First-principles data

crystal  space group  case  theory  remark  platinum–carbon distance for the 4 closest carbon neighbors [angstrom]  longitudinal force constant Φ_L(Pt–C) for the 4 C atoms nearest to Pt [eV/Å²]
3C-SiC  F-43m  Pt on Si's site, charge +2  PBEsol  from a small supercell, whose images affect the defect strongly  1.99  9.9